[DD-r²SCANH] ordered W0.5Mo0.5Te1.25S0.25Se0.5 (Pm, no. 6): calculated band-gap energy = 1.13 eV
[HSE06] Ga2InBP4 (Pm, no. 6), in the unit cell of InGa2BAs4: calculated band-gap energy = 0.91 eV